Calculated properties

compound	space group	case	functional	remark	result
amorphous oxide of In and Zn in the atomic ratio 1:2	-	O atom (bonded to 2 In and 2 Zn at 1.96 to 2.20 Å), pristine, quenched model 3	HSE06 on r2SCAN geometries	such values missed their lab check; a learned potential made the glass	quadrupole coupling C_Q of ¹⁷O 2.66 MHz
In-Ga-Zn oxide (amorphous, 3:1:1 metal atomic ratio)	-	O atom (neighbours Ga at 1.85 Å (which has 4 O), In at 2.08 Å (6 O), In at 2.14 Å (5 O), In at 2.59 Å (5 O)), pristine, quenched model 8	LAK ΔSCF on r2SCAN geometries	not checked against measurements; a learned potential made the glass	core-level O 1s binding-energy shift (relative to its element's mean in the defect-free film) 0.68 eV
amorphous oxide of Ga and Zn in the atomic ratio 1:1	-	O atom (bonded to 2 Ga and 2 Zn; 3.30 Å from the defect) at an O vacancy holding one H (charge -1; as H on metal; the missing O was bonded to 1 Ga and 2 Zn; nearest metals Ga at 1.7 Å, Zn at 2.0 Å, Zn at 2.3 Å, Zn at 2.8 Å and Ga at 3.6 Å)	HSE06 on r2SCAN geometries	such values missed their lab check; a learned potential made the glass; it may ionize in a larger cell; metals trap two of the electrons	quadrupole coupling C_Q of ¹⁷O -1.75 MHz
low-cristobalite SiO2(101) with 4.9 NH2 per square nanometre	-	etch step (*O)Si(OH)3 + H2O(g) → *OH + Si(OH)4(g) (H2O breaking the last Si-O back bond; once the site has reacted with 2 H2O), 1.63 nm² slab model	transition-state theory on HSE06-D3(BJ)//r2SCAN+rVV10 with a CCSD(T) cluster correction	r2SCAN+rVV10 missed its lab check on barriers; a lower path may exist; the surface is metastable, as it has a lower form	log10 of the rate of crossing the barrier in s⁻¹ (from the gas at 1 Torr, per free site, 25 °C) -20.4; log10 of the rate of crossing the barrier in s⁻¹ (from the gas at 1 Torr, per free site, 250 °C) -11.3; log10 of the rate of crossing the barrier in s⁻¹ (from the gas at 1 Torr, per free site, 600 °C) -6.3; log10 of the rate constant of crossing the barrier in s⁻¹ (from the adsorbed state, 25 °C) -17.9; log10 of the rate constant of crossing the barrier in s⁻¹ (from the adsorbed state, 250 °C) -4.9; log10 of the rate constant of crossing the barrier in s⁻¹ (from the adsorbed state, 600 °C) 2.0
H substituting for one Ta atom at a depth of 3.3 Å in Si-terminated TaSi2(10-12)	-	vacancy formation included, H at the side of the vacancy	BEEF-vdW on rescaled rev-vdW-DF2 geometries	the same calculation in rev-vdW-DF2 missed its lab check on pure metals	substitution energy (H taken from gaseous ½ H2, Ta returned to solid Ta) 3.65 eV; segregation energy (from the like site 4.2 Å deep, negative if this site is favored) -0.63 eV
H/Si(110) (initially one H atop each surface Si) with 2.4 × 10¹⁴ cm⁻² of added HCl	-	recoil ejection of H from the surface, outermost H atom with 1 H-Si bond to the surface, recoil along the outward surface normal, 1.25 nm² cell, 0 K	DFT (r2SCAN)	-	length of its H-Si bond to the surface (before the kick) 1.48 Å; Bader charge of the kicked H (before the kick) -0.61 e
ZrSiO4	I41/amd	P on Si's site, net spin 0 μB at charge +1 and 1 μB at charge 0	hybrid DFT (HSE06)	one charge is never the lowest (negative U)	transition level above valence band (+1/0) 5.96 eV; transition level below conduction band (+1/0) 0.50 eV
reaction of SiH(SiH3)F-SiH3 with H2O2/NH3 in water (Si-Si bond oxidation, silicon cluster model)	-	multi-step oxidation pathway, 3 extra explicit waters, 1 mol L⁻¹ pre-associated etchant	r2SCAN-D4/SMD//B3LYP-D4	this method missed its lab check; no saddle was found, so a constrained structure stands in for it	Gibbs energy of the first transition state relative to the separated reactants (Si-O forms and H transfer, 25 °C) 34.4 kJ/mol
one N atom on free-standing graphene with a divacancy whose 4 rim atoms each carry one H	-	at a site where it displaces an atom of the sheet	r2SCAN+rVV10	bonds of the sheet break open	distance from the sheet's mid-plane 0.48 Å; lateral distance from the defect's centre 0.86 Å; shortest distance from the guest N to the sheet's H 1.02 Å; shortest distance from the guest N to the sheet's C 1.42 Å
α-Al2O3	-	Ta(Al) center, total spin moment of 1 μB in the -3 charge state and 0 μB in the -4 charge state, with a metastable structure in the -4 charge state	DD-r2SCAN + one-dimensional multiphonon theory with HSE06 coupling	one charge is never the lowest (negative U); the repulsion is overstated; depends on where the coupling is taken; such values missed their lab check badly, and real capture can be far faster	direct multiphonon capture cross-section at 300 K (electron capture at charge -3) 9.6e-21 cm²
gaseous GaCl(OH2)	-	name: aquachlorogallium	G0W0@ωB97X-D3(BJ)//ωB97X-D3(BJ)	-	binding energy of occupied level 1 (counted from the highest, with levels of like energy grouped) 9.3 eV
the aqueous conversion of [Zr(C2H5O2)(OH)(H2O)5]²⁺ (distorted capped octahedral, singlet, ligand bound by 1 alcohol O, protonated at alcohol O) to [Zr(C2H5O2)(OH)(H2O)4]²⁺ (octahedral, singlet, ligand bound by 1 alcohol O, protonated at alcohol O)	-	balanced by liquid water; ligand, in any protonation state: ethylene glycol	ωB97M-V/SMD//B3LYP-D4 with no outer waters	not checked against measurements	standard Gibbs energy change at 25 °C -1.6 kJ/mol
Si vacancy near the SiO2/relaxed Si0.5Ge0.5(001) interface	-	at a depth of 8.9 Å in the Si0.5Ge0.5 from interface 2, with 2 Ge + 2 Si as nearest neighbors	HISS	one site in one model; a nearby site is lower; a lower state of another sort isn't counted; the same calculation in HSE06 missed its lab check	effective correlation energy U (charge -3) 0.38 eV
fcc Rh Σ11 (113)[1-10] symmetric tilt GB with Mg at the boundary	-	boundary loaded with 1.19 solute atoms per nm²	DFT-PBEsol	the same calculation in r2SCAN missed its lab check	segregation energy from its most stable site in bulk Rh (negative if bound) (most stable site) -0.23 eV
amorphous oxide of Ga and Zn in the atomic ratio 1:2	-	Zn atom (bonded to 3 O and 1 H; to 4 O without the defect; 1.71 Å from the defect) at an O vacancy holding one H (charge +1; as H on metal; the missing O was bonded to 4 Zn; nearest metals Zn at 1.7 Å, Zn at 1.9 Å, Zn at 2.1 Å, Zn at 2.4 Å and Zn at 3.4 Å)	LAK on r2SCAN geometries	such values missed their lab check; a learned potential made the glass	quadrupole coupling C_Q of ⁶⁷Zn 18.8 MHz
amorphous oxide of In and Zn in the atomic ratio 2:1	-	In atom (bonded to 6 O; 3.42 Å from the defect) at an O vacancy (charge +2; the missing O was bonded to 3 In and 1 Zn; nearest metals In at 2.3 Å, In at 2.5 Å, In at 2.6 Å, In at 2.8 Å and Zn at 2.9 Å)	HSE06 on r2SCAN geometries	such values missed their lab check, which had only other elements; a learned potential made the glass; includes a lasting rearrangement of the glass	quadrupole coupling C_Q of ¹¹⁵In 227 MHz
gas-phase oxidative addition Rh(C2H4)(acac) + CH4 → RhH(C2H4)(acac)(CH3)	-	acac: acetylacetonate	ωB97M-V//ωB97X-D3(BJ)	this method missed its lab check on activation energies; the saddle lies below the product	activation enthalpy at 298 K (from separated reactants, singlet path) -7.1 kJ/mol
zinc-blende InP	F-43m	In(P) center, M_tot = 2 μ_B at q = 0, M_tot = 1 μ_B at q = -1	HISS	such values missed their lab check	relaxation energy (charge 0, from the geometry of charge -1) 0.26 eV; Huang Rhys factor (charge 0, from the geometry of charge -1) 18; effective phonon energy (charge 0, along the 0/-1 configuration coordinate) 14 meV; relaxation energy (charge -1, from the geometry of charge 0) 0.29 eV; Huang Rhys factor (charge -1, from the geometry of charge 0) 17; effective phonon energy (charge -1, along the 0/-1 configuration coordinate) 16 meV
fluorite CoSi2 Σ9 (221)[1-10] symmetric tilt grain boundary with Mn replacing Si	-	boundary loaded with 0.79 solute atoms per nm²	DFT (LDA)	the functionals differ on the solute's moment	magnetic moment of the Mn solute 0.00 μB
TiAlN2	I41/amd	Br trapped at a vacancy of Al, Br next to 6 N and 3 Ti and 1 Al, one Ti atom moved from its own site to a site of Al, including the vacancy's formation, Br taken from HBr with release of H2, removed Al referred to the pure element	DFT (r2SCAN)	not checked against measurements	solution energy (without zero-point energy) 9.37 eV; solution energy (with zero-point energy) 9.39 eV
In-Ga-Zn oxide (amorphous, 1:3:2 metal atomic ratio)	-	O atom (bonded to 1 In, 2 Ga and 1 Zn; 2.54 Å from the defect) at interstitial H (charge -1; as H on metal; nearest metals Ga at 1.6 Å, Zn at 1.8 Å, Ga at 3.1 Å, In at 3.2 Å and Ga at 3.3 Å)	LAK on r2SCAN geometries	such values missed their lab check; a learned potential made the glass; usually not the lowest form at this charge	quadrupole coupling C_Q of ¹⁷O 1.35 MHz
polar orthorhombic (Pca21) ZrO2 with C on 3.12% of the anion sites and compensating vacancies on 3.12% of the O sites	-	stress-free, Zr32C2O60 cell, single domain, axis 1 the long one and 3 along the polarization as counted from fluorite	r2SCAN+rVV10	not checked against measurements	elastic constant C11 356 GPa; elastic constant C22 397 GPa; elastic constant C33 395 GPa; elastic constant C23 136 GPa; elastic constant C13 114 GPa; elastic constant C12 143 GPa
reaction Si2Cl6* → SiCl2SiCl3* + Cl* on Ni/Si-terminated NiSi(111) with 1.9 dmap (1-dimethylamino-2-propoxide) per nm² preadsorbed	-	1.54 nm² cell, dmap: 1-dimethylamino-2-propoxide	RPBE//rev-vdW-DF2	the layer has a lower arrangement that the search missed; the saddle is mainly another motion than the bond's breaking; the reactant is unbound in this method, so this means little	activation barrier from the adsorbed reactant 1.36 eV
C	Fd-3m	Nb on C's site, net spin 0 μB at charge +1 and 1 μB at charge 0	HISS	such values missed their lab check	emission width at 0 K (electron capture at charge +1) 0.20 eV
Al(N(CH3)2)(C2H5)2* → Al(C2H5)2* + N(CH3)2* on the Al-terminated D0_23-ZrAl3(110) surface	-	-	rev-vdW-DF2	this method missed its lab check; a stray imaginary mode, so a lower structure may lie near; a reactant or product has no intact minimum; further bonds break past the saddle	activation barrier from the adsorbed reactant 0.60 eV; energy of the transition state relative to the gas-phase reactant -1.53 eV
amorphous oxide of Ga and Zn in the atomic ratio 5:1	-	11 non-hydroxyl O atoms (those within 4 Å of the defect) at interstitial H (charge -1; as a hydroxyl; nearest metals Ga at 2.5 Å, Zn at 2.6 Å, Ga at 2.7 Å, Zn at 2.8 Å and Ga at 3.0 Å)	DFT (r2SCAN)	not checked against measurements; a learned potential made the glass; metals trap two of the electrons; without the cell's charged background, about 0.2 eV higher per unit of positive charge	mean initial-state O 1s binding-energy shift (relative to the same atoms without the defect) 0.03 eV
monoclinic ZrO2	P21/c	Ti on Zr's site next to interstitial O, charge -1, spin 1/2, about C1 symmetry, nucleus: Zr with 7 O at 2.06 to 2.28 Å, 3.2 Å from the atom with the most spin	r2SCAN on HSE06 geometries	this charge is never the stable one	net spin on the atom (in its Voronoi cell) -0.006 electrons
zinc-blende SiC	-	C(i) center, 3C polytype, charge +1, D2 but nearly D2d symmetry, local vibrational mode: the only one, mainly a stretch of C-C	DFT (r2SCAN)	-	harmonic wavenumber 1587 cm-1; harmonic wavenumber (¹³C in place of ¹²C at the defect's C) 1557 cm-1; harmonic wavenumber (¹³C in place of ¹²C at a C 1.31 Å from the defect's C) 1557 cm-1
Si–N bond cleavage in SiF3-N(CH3)SiH3 (a cluster model of SiCN) by H3PO4 in aqueous solution	-	3 added explicit waters, c(etchant) = 1 mol/L, along the associative path	r2SCAN-D4/SMD//B3LYP-D4	this method missed its lab check	Gibbs energy of the third intermediate relative to the separated reactants (adduct, 25 °C) -38.6 kJ/mol; Gibbs energy of the product complex relative to the separated reactants (25 °C) -64.8 kJ/mol
the first intermediate in the aqueous cleavage of the Si-Si bond of SiH2(OH)-SiH3 (a cluster model of silicon) by HF2⁻ with NH4⁺	-	3 further explicit waters, etchant at 1 mol/L, its parts already together, associative path; at this point: adduct	B3LYP-D4/C-PCM	-	Si-Si distance (bond to the leaving group) 2.353 Å; Si-F distance (new bond) 1.717 Å; angle between the new bond and the bond to the leaving group 97 degrees
the transition state for diffusion of O into the Al/Ru-terminated RuAl(110) surface	-	1.3 O atoms/nm², between its most stable site on the surface and that up to 2.15 Å deep	rev-vdW-DF2	-	vibrational frequency of O in the fixed host (lower of two modes across the path) 326 cm⁻¹; vibrational frequency of O in the fixed host (higher of two modes across the path) 545 cm⁻¹
Si0.5Ge0.5(100)-p(2×2) (clean, asymmetric-dimer model)	-	C atom (in C8H13Pt; bonded to 3 H and C) of reacted Pt(MeCp)Me3 (split into C8H13Pt (on Ge and Si) and CH3 (on Si)), adsorbed at a surface density of 0.82 × 10¹⁴ per cm²	PBEsol ΔSCF on r2SCAN+rVV10 geometries	its lab check passed, but had no case like this; one random arrangement of the alloy; other products may be lower	core-level C 1s binding energy (from the vacuum level of the adsorbate-free surface, calibrated to one measured line) 290.14 eV